First-principles data

Q: What does ωB97M-V//ωB97X-D3(BJ) give for the gas-phase dissociative ionization e⁻ + c-Si6H12 → H11Si6⁺ (SMILES [SiH]1[SiH2][SiH2][SiH2][SiH2][SiH2]1) + H + 2 e⁻ (parent molecule: cyclohexasilane) (remark: not checked against measurements)?
A: The thermochemical threshold at 0 K is 10.04 eV.

Q: What does ωB97M-V//ωB97X-D3(BJ) give for the reaction IrF2Cl(g) + e⁻ → IrF2⁺(g) + Cl(g) + 2e⁻ (remark: not checked against measurements)?
A: The thermochemical threshold at 0 K is 13.10 eV.

Q: What does PBE0-D3(BJ)//ωB97X-D3(BJ) give for the gas-phase dissociative electron attachment e⁻ + Rh(hfac)(C2H4)2 → Rh(C2H4)2⁻ + hfac (hfac: hexafluoroacetylacetonato) (remark: not checked against measurements)?
A: The thermochemical threshold at 0 K is 3.02 eV.

Task: estimate the CCSD(T)//ωB97X-D3(BJ) result for the dissociation of an isolated HfCl(OH)3 molecule into Hf(OH)3 and Cl⁻ upon capture of a free electron (remark: not checked against measurements).
Answer: thermochemical threshold at 0 K 1.82 eV

Q: What does B2GP-PLYP-D3(BJ)//ωB97X-D3(BJ) give for the ionizing electron–W(CO)5 collision producing W(CO)4 + CO⁺ + 2e in the gas phase (remark: not checked against measurements)?
A: The thermochemical threshold at 0 K is 16.02 eV.

Task: estimate the CCSD(T)//ωB97X-D3(BJ) result for the ionizing collision of an electron with a free FeI3 molecule producing FeI2 + I⁺ + 2e (remark: not checked against measurements; a large triples correction; includes a large, rough spin-orbit shift).
Answer: thermochemical threshold at 0 K 11.60 eV

Task: estimate the PBE0-D3(BJ)//ωB97X-D3(BJ) result for the ionizing collision of an electron with a free WOS molecule producing WO + S⁺ + 2e (remark: not checked against measurements; a ground state's spin is unsure).
Answer: thermochemical threshold at 0 K 15.35 eV

Q: What does B2GP-PLYP-D3(BJ)//ωB97X-D3(BJ) give for the reaction WSCl2(g) + e⁻ → WCl2⁺(g) + S(g) + 2e⁻ (remark: not checked against measurements; a ground state's spin is unsure)?
A: The thermochemical threshold at 0 K is 13.68 eV.

Q: What does ωB97M-V//ωB97X-D3(BJ) give for the dissociation of an isolated C2F4 molecule into C2F3 and F⁻ upon capture of a free electron (parent molecule: tetrafluoroethylene) (remark: not checked against measurements)?
A: The thermochemical threshold at 0 K is 2.16 eV.

Task: estimate the PBE0-D3(BJ)//ωB97X-D3(BJ) result for the ionizing collision of an electron with a free MgCl(NH2) molecule producing Mg(NH2) + Cl⁺ + 2e (remark: not checked against measurements).
Answer: thermochemical threshold at 0 K 17.69 eV

Q: What does B2GP-PLYP-D3(BJ)//ωB97X-D3(BJ) give for the gas-phase dissociative ionization e⁻ + Mg(OAc)2 → Mg(OAc)⁺ + OAc + 2 e⁻ (remark: not checked against measurements)?
A: The thermochemical threshold at 0 K is 12.30 eV.

Q: What does B2GP-PLYP-D3(BJ)//ωB97X-D3(BJ) give for electron-impact ion-pair dissociation of gas-phase [GaF3]2 into GaF3⁺ and GaF3⁻ (remark: not checked against measurements)?
A: The thermochemical threshold at 0 K is 14.05 eV.

Task: estimate the r2SCAN-D4//ωB97X-D3(BJ) result for the gas-phase dissociative electron attachment e⁻ + S(O)H2 → S(O)H⁻ + H (remark: not checked against measurements).
Answer: thermochemical threshold at 0 K 1.21 eV

Task: estimate the B2GP-PLYP-D3(BJ)//ωB97X-D3(BJ) result for the gas-phase dissociative electron attachment e⁻ + Rh(CO)(PF3) → Rh(CO) + PF3⁻ (remark: not checked against measurements).
Answer: thermochemical threshold at 0 K 1.98 eV

Q: What does ωB97M-V//ωB97X-D3(BJ) give for the gas-phase dissociative ionization e⁻ + GaCl2(OiPr) → GaCl2 + OiPr⁺ (rearranged) + 2 e⁻ (remark: not checked against measurements)?
A: The thermochemical threshold at 0 K is 9.25 eV.

Task: estimate the r2SCAN-D4//ωB97X-D3(BJ) result for the dissociation of an isolated GeClBr molecule into GeCl and Br⁻ upon capture of a free electron (remark: not checked against measurements).
Answer: thermochemical threshold at 0 K 0.23 eV

Q: What does r2SCAN-D4//ωB97X-D3(BJ) give for the OAc-loss channel giving rearranged [Ga(OAc)2]⁻ in gas-phase DEA to Ga(OAc)3 (remark: not checked against measurements)?
A: The thermochemical threshold at 0 K is 2.09 eV.

Q: What does r2SCAN-D4//ωB97X-D3(BJ) give for the gas-phase dissociative electron attachment e⁻ + GeCl3(dmp) → GeCl3⁻ + dmp (dmp: 3-dimethylaminopropyl) (remark: not checked against measurements)?
A: The thermochemical threshold at 0 K is -0.64 eV.

Task: estimate the r2SCAN-D4//ωB97X-D3(BJ) result for the gas-phase dissociative electron attachment e⁻ + GeCl3I → GeCl2I⁻ + Cl (remark: not checked against measurements).
Answer: thermochemical threshold at 0 K -0.12 eV

Task: estimate the r2SCAN-D4//ωB97X-D3(BJ) result for the gas-phase dissociative ionization e⁻ + Mo(OMe) → Mo⁺ + OCH3 + 2 e⁻ (remark: not checked against measurements).
Answer: thermochemical threshold at 0 K 10.40 eV

Task: estimate the B2GP-PLYP-D3(BJ)//ωB97X-D3(BJ) result for electron-impact ion-pair formation from gas-phase AlH2(PH3) giving AlH(PH3)⁺ and H⁻ (remark: not checked against measurements).
Answer: thermochemical threshold at 0 K 8.67 eV

Task: estimate the r2SCAN-D4//ωB97X-D3(BJ) result for electron-impact ion-pair formation of I⁺ and H⁻ from gas-phase HI (remark: not checked against measurements).
Answer: thermochemical threshold at 0 K 12.68 eV

Task: estimate the PBE0-D3(BJ)//ωB97X-D3(BJ) result for the gas-phase dissociative electron attachment e⁻ + Hf(NEt2)4 → Hf(NEt2)3⁻ + NEt2 (remark: not checked against measurements).
Answer: thermochemical threshold at 0 K 3.91 eV

Q: What does B2GP-PLYP-D3(BJ)//ωB97X-D3(BJ) give for the gas-phase dissociative electron attachment e⁻ + CoF(CO)3 → Co(CO)3⁻ + F (remark: not checked against measurements; the double hybrid and the other functionals disagree; a ground state's spin is unsure; spin-contaminated)?
A: The thermochemical threshold at 0 K is -0.75 eV.